isotropic Eliashberg theory in PBEsol gives tetragonal ZrH2 a superconducting critical temperature Tc from the isotropic Eliashberg equations of 0.0 K.

isotropic Eliashberg theory in PBEsol predicts that Pd2AgHg [I4/mmm, tetragonal] has a superconducting critical temperature Tc from the isotropic Eliashberg equations of 0.0 K.